Computed values

* AlInMgTe₄ (space group I4̄): HSEsol energy of formation -0.6 eV per atom
* B₂SnTi₂ (space group P6̄m2): DFT (PBE) energy of formation -0.8 eV per atom